## hexagonal YNi3AuB [P6/mmm, no. 191]
r2SCAN results
root-mean-square displacement of Y along one axis at 0 K: 0.041 Å
root-mean-square displacement of Ni along one axis at 0 K: 0.041 Å
root-mean-square displacement of Au along one axis at 0 K: 0.030 Å
root-mean-square displacement of B along one axis at 0 K: 0.058 Å

## breyite (CaSiO3)
r2SCAN results
root-mean-square displacement of Ca along one axis at 0 K: 0.049 Å
root-mean-square displacement of Si along one axis at 0 K: 0.042 Å
root-mean-square displacement of O along one axis at 0 K: 0.057 Å

## monoclinic Ba3Sn2MoO9 [C2/m, no. 12]
r2SCAN+U results
root-mean-square displacement of Ba along one axis at 0 K: 0.035 Å
root-mean-square displacement of Sn along one axis at 0 K: 0.028 Å
root-mean-square displacement of Mo along one axis at 0 K: 0.029 Å
root-mean-square displacement of O along one axis at 0 K: 0.060 Å

## triclinic Ca2CrN3 [P-1, no. 2]
r2SCAN results
root-mean-square displacement of Ca along one axis at 0 K: 0.048 Å
root-mean-square displacement of Cr along one axis at 0 K: 0.036 Å
root-mean-square displacement of N along one axis at 0 K: 0.059 Å

## tetragonal RuGa3 [P4_2/mnm, no. 136]
r2SCAN results
root-mean-square displacement of Ru along one axis at 0 K: 0.031 Å
root-mean-square displacement of Ga along one axis at 0 K: 0.044 Å

## trigonal YCuSeS [P3m1, no. 156]
r2SCAN results
root-mean-square displacement of Y along one axis at 0 K: 0.041 Å
root-mean-square displacement of Cu along one axis at 0 K: 0.053 Å
root-mean-square displacement of Se along one axis at 0 K: 0.041 Å
root-mean-square displacement of S along one axis at 0 K: 0.051 Å

## orthorhombic CuMgScSe3 [Cmcm, no. 63]
r2SCAN results
root-mean-square displacement of Cu along one axis at 0 K: 0.052 Å
root-mean-square displacement of Mg along one axis at 0 K: 0.075 Å
root-mean-square displacement of Sc along one axis at 0 K: 0.051 Å
root-mean-square displacement of Se along one axis at 0 K: 0.044 Å

## cubic RhSbS [P2_13, no. 198]
r2SCAN results
root-mean-square displacement of Rh along one axis at 0 K: 0.032 Å
root-mean-square displacement of Sb along one axis at 0 K: 0.032 Å
root-mean-square displacement of S along one axis at 0 K: 0.045 Å

## orthorhombic TaCrP [Pnma, no. 62]
r2SCAN results
root-mean-square displacement of Ta along one axis at 0 K: 0.028 Å
root-mean-square displacement of Cr along one axis at 0 K: 0.036 Å
root-mean-square displacement of P along one axis at 0 K: 0.041 Å

## orthorhombic BiIn2TaO8 [Cmmm, no. 65]
r2SCAN results
root-mean-square displacement of Bi along one axis at 0 K: 0.028 Å
root-mean-square displacement of In along one axis at 0 K: 0.032 Å
root-mean-square displacement of Ta along one axis at 0 K: 0.030 Å
root-mean-square displacement of O along one axis at 0 K: 0.057 Å

## triclinic C8H10CoN4O6S2 [P-1, no. 2]
r2SCAN+rVV10 results
root-mean-square displacement of Co along one axis at 0 K: 0.050 Å
root-mean-square displacement of C along one axis at 0 K: 0.058 Å
root-mean-square displacement of O along one axis at 0 K: 0.070 Å
root-mean-square displacement of N along one axis at 0 K: 0.062 Å
root-mean-square displacement of H along one axis at 0 K: 0.131 Å
root-mean-square displacement of S along one axis at 0 K: 0.058 Å

## orthorhombic BaNiNpS3 [Cmcm, no. 63]
r2SCAN results
root-mean-square displacement of Ba along one axis at 0 K: 0.041 Å
root-mean-square displacement of Ni along one axis at 0 K: 0.049 Å
root-mean-square displacement of Np along one axis at 0 K: 0.029 Å
root-mean-square displacement of S along one axis at 0 K: 0.050 Å

## orthorhombic MgCd2Se2S [Cmc2_1, no. 36]
r2SCAN+rVV10 results
root-mean-square displacement of Mg along one axis at 0 K: 0.061 Å
root-mean-square displacement of Cd along one axis at 0 K: 0.047 Å
root-mean-square displacement of Se along one axis at 0 K: 0.046 Å
root-mean-square displacement of S along one axis at 0 K: 0.054 Å

## orthorhombic Ba5In4Te4S7 [Imm2, no. 44]
r2SCAN+rVV10 results
root-mean-square displacement of Ba along one axis at 0 K: 0.042 Å
root-mean-square displacement of In along one axis at 0 K: 0.042 Å
root-mean-square displacement of Te along one axis at 0 K: 0.044 Å
root-mean-square displacement of S along one axis at 0 K: 0.056 Å

## monoclinic Ba2ZnSi2O7 [C2/c, no. 15]
r2SCAN results
root-mean-square displacement of Ba along one axis at 0 K: 0.037 Å
root-mean-square displacement of Zn along one axis at 0 K: 0.042 Å
root-mean-square displacement of Si along one axis at 0 K: 0.042 Å
root-mean-square displacement of O along one axis at 0 K: 0.059 Å

## trigonal Li2CeBr6 [P-31m, no. 162]
r2SCAN+rVV10 results
root-mean-square displacement of Li along one axis at 0 K: 0.112 Å
root-mean-square displacement of Ce along one axis at 0 K: 0.041 Å
root-mean-square displacement of Br along one axis at 0 K: 0.054 Å

## hexagonal Gd2CBr [P6_3/mmc, no. 194]
r2SCAN results
root-mean-square displacement of Gd along one axis at 0 K: 0.033 Å
root-mean-square displacement of C along one axis at 0 K: 0.063 Å
root-mean-square displacement of Br along one axis at 0 K: 0.045 Å

## hexagonal MoI3 [P6_3/mcm, no. 193]
r2SCAN+U+rVV10 results
root-mean-square displacement of Mo along one axis at 0 K: 0.041 Å
root-mean-square displacement of I along one axis at 0 K: 0.046 Å

## rhombohedral KBO2 [R-3c, no. 167]
r2SCAN results
root-mean-square displacement of K along one axis at 0 K: 0.060 Å
root-mean-square displacement of B along one axis at 0 K: 0.059 Å
root-mean-square displacement of O along one axis at 0 K: 0.067 Å

## tetragonal CoGa3 [P4_2/mnm, no. 136]
r2SCAN results
root-mean-square displacement of Co along one axis at 0 K: 0.038 Å
root-mean-square displacement of Ga along one axis at 0 K: 0.048 Å

## cubic Cu3AsS4 [P-43m, no. 215]
r2SCAN results
root-mean-square displacement of Cu along one axis at 0 K: 0.052 Å
root-mean-square displacement of As along one axis at 0 K: 0.041 Å
root-mean-square displacement of S along one axis at 0 K: 0.052 Å

## monoclinic MnIn2Cr2S6 [C2/m, no. 12]
r2SCAN results
root-mean-square displacement of Mn along one axis at 0 K: 0.050 Å
root-mean-square displacement of In along one axis at 0 K: 0.041 Å
root-mean-square displacement of Cr along one axis at 0 K: 0.044 Å
root-mean-square displacement of S along one axis at 0 K: 0.052 Å

## monoclinic Na3YCl6 [P21/c]
r2SCAN+rVV10 results
root-mean-square displacement of Na along one axis at 0 K: 0.082 Å
root-mean-square displacement of Y along one axis at 0 K: 0.045 Å
root-mean-square displacement of Cl along one axis at 0 K: 0.068 Å

## orthorhombic Al5O3N3 [Pmm2, no. 25]
r2SCAN results
root-mean-square displacement of Al along one axis at 0 K: 0.043 Å
root-mean-square displacement of O along one axis at 0 K: 0.053 Å
root-mean-square displacement of N along one axis at 0 K: 0.048 Å

## hexagonal Ag2HfF6 [P-62m, no. 189]
r2SCAN results
root-mean-square displacement of Ag along one axis at 0 K: 0.047 Å
root-mean-square displacement of Hf along one axis at 0 K: 0.030 Å
root-mean-square displacement of F along one axis at 0 K: 0.062 Å

## monoclinic Sr2Mg2Sb3 [C2/m, no. 12]
r2SCAN+rVV10 results
root-mean-square displacement of Sr along one axis at 0 K: 0.046 Å
root-mean-square displacement of Mg along one axis at 0 K: 0.061 Å
root-mean-square displacement of Sb along one axis at 0 K: 0.040 Å

## tetragonal Sr3P2 [I-42d, no. 122]
r2SCAN+rVV10 results
root-mean-square displacement of Sr along one axis at 0 K: 0.045 Å
root-mean-square displacement of P along one axis at 0 K: 0.056 Å

## Cs2UCl6 [P-3m1]
r2SCAN+U results
root-mean-square displacement of Cs along one axis at 0 K: 0.055 Å
root-mean-square displacement of U along one axis at 0 K: 0.038 Å
root-mean-square displacement of Cl along one axis at 0 K: 0.072 Å

## cubic ZnCo2S4 [Fd-3m, no. 227]
r2SCAN results
root-mean-square displacement of Zn along one axis at 0 K: 0.043 Å
root-mean-square displacement of Co along one axis at 0 K: 0.036 Å
root-mean-square displacement of S along one axis at 0 K: 0.044 Å

## YCu2O4 [I41/a]
r2SCAN results
root-mean-square displacement of Y along one axis at 0 K: 0.034 Å
root-mean-square displacement of Cu along one axis at 0 K: 0.037 Å
root-mean-square displacement of O along one axis at 0 K: 0.053 Å

## TiSnS3 [Pnma]
r2SCAN+rVV10 results
root-mean-square displacement of Ti along one axis at 0 K: 0.052 Å
root-mean-square displacement of Sn along one axis at 0 K: 0.050 Å
root-mean-square displacement of S along one axis at 0 K: 0.052 Å

## ThCr2Si2-type BaNi2As2
r2SCAN results
root-mean-square displacement of Ba along one axis at 0 K: 0.040 Å
root-mean-square displacement of Ni along one axis at 0 K: 0.050 Å
root-mean-square displacement of As along one axis at 0 K: 0.045 Å